When RuNiSi₄ (space group #166) is calculated with DFT-PBE, the mean density of states in a window of roughly ±0.2 eV centred on EF is 0.352 states/eV per atom.

We ran optB88-vdW on Ag4Rh2HgSi (space group R3m) (on the lattice of Li4Rh2HgSi) and found that its mean density of states in a window of roughly ±0.2 eV centred on EF is 0.450 states/eV per atom.

When ThPt2Ge2 (space group I4/mmm) is calculated with PBEsol+SOC, the mean density of states in a window of roughly ±0.2 eV centred on EF is 0.489 states/eV per atom.

We ran DFT-PBEsol on SnZnSSe (space group #123) and found that its mean density of states in a window of roughly ±0.2 eV centred on EF is 0.229 states/eV per atom and its mean Fermi speed is 8.307 10⁵ m/s.